Computed values

With PET-OMat-S (machine-learned potential), we obtain for Mn on the Ru site in Heusler VRu2Ga (1 in 16) an energy of substitution of 0.45 eV.
With DFT-r2SCAN, we obtain for Sc on the Zr site (site 4 of 6) in Ir1 Sb5 Zr10 in C2 (1 in 20) an energy of substitution of -0.14 eV.